First-principles data

[HSE12] Pb2TiRuO6 in Pm (remark: doubtful: it includes the strain energy of another functional's geometry): energy of mixing from PbRuO3 and PbTiO3 in the P21/m structure = 33.92 meV/atom